Calculated properties

| Formula | Symmetry | Theory | Remark | Magnetic moment [μB/atom] |
|---|---|---|---|---|
| Cs2SbS2 | C2/m | r2SCAN+rVV10 | - | 0.00 |
| ScMn6Ga4Sn2 | P6/mmm | r2SCAN | - | 0.00 |
| CaCo2O4 | Cmcm | r2SCAN+U | - | 0.00 |
| NaCuMnS2 | P3m1 | r2SCAN | - | 0.00 |
| POBr3 | #62 | r2SCAN+rVV10 | - | 0.00 |
| CoO2H | Pnnm | PBEsol | - | 0.00 |
| Li2TiS3 | C2/m | r2SCAN | - | 0.00 |
| La2CoO4 | I4/mmm | PBE+U | - | 0.00 |
| Cs2FeTiO4 | #36 | r2SCAN+U | - | 0.00 |
| MgHfS3 | #70 | r2SCAN | - | 0.00 |
| Tl3Cu2Br5 | #155 | r2SCAN+rVV10 | - | 0.00 |
| DyPtCuGe2 | #129 | PBE | 4f moments left out | 0.00 |